{"formula": "cubic tungsten (W)", "sg": "Im-3m, No. 229", "case": "neutral interstitial boron atom, 32-atom supercell, elemental reference states", "xc": "PBE+rVV10L", "remark": "doubtful: it includes the strain energy of another functional's geometry", "E_form [eV]": 2.28}
{"formula": "trigonal Ga3AlIn2N6(10-10) surface", "sg": "P31m, No. 157", "case": "4.9 Å thick layer", "xc": "HSE06@PBE", "calculated E_gap [eV]": 1.85}
{"formula": "orthorhombic hafnium germanate (HfGeO4)", "sg": "Cmmm, No. 65", "case": "(100) face, 6.5 Å thick layer", "xc": "HSE06@PBE", "calculated E_gap [eV]": 3.15}
{"formula": "tetragonal Fe2CoNi(110) surface", "sg": "P4/mmm, No. 123", "case": "6.1 Å thick layer", "xc": "AM05", "remark": "doubtful: it includes the strain energy of another functional's geometry", "γ_surf [J m⁻²]": 2.63}
{"formula": "BiSeCl", "sg": "Pnma", "case": "(010) surface, 8.3 Å film", "xc": "LDA", "E_vac − E_CBM [eV]": 4.20}
{"formula": "rhombohedral ordered CdS0.6Se0.4(11-20) surface", "sg": "R3m, No. 160", "case": "4.3 Å thick layer", "xc": "MS2", "VBM depth below vacuum [eV]": 6.06}
{"formula": "epsilon-Au3In(100) surface", "case": "7.1 Å thick layer", "xc": "r2SCAN", "DOS within ~0.2 eV of E_F [states/eV per atom]": 0.415}
{"formula": "orthorhombic CuSn4(110) surface", "sg": "Ccce, No. 68", "case": "5.6 Å thick layer", "xc": "r2SCAN", "work function φ [eV]": 4.45}